Calculations on CdSe in R3m (uniaxial strain ε = -3% along [11̄00]) with DFT (PBEsol) yield an energy relative to the unstrained structure of 3.319 meV atom⁻¹ and a uniaxial tensile stress (negative in compression) of -1.213 GPa. With DFT (r2SCAN), we obtain for Ag₂Ga₂SSe₃ in C2 ((001) in-plane biaxial strain of -0.8%) an energy relative to the unstrained structure of 0.685 meV atom⁻¹ and an average in-plane stress (tensile positive) of -0.572 GPa.